First-principles data

compound  system  functional  remark  quadrupole coupling C_Q of ¹⁷O [MHz]  field-gradient asymmetry η
low-density a-InGaZnO4 (ρ = 5.53 g/cm³)  O atom (bonded to 1 In and 3 Zn; 2.60 Å from the defect) at interstitial H (charge +1; as a hydroxyl; nearest metals Zn at 2.3 Å, Ga at 2.4 Å, Zn at 2.8 Å, Zn at 2.9 Å and Zn at 3.1 Å)  DFT-r2SCAN  such values missed their lab check; a learned potential made the glass  -3.39  0.77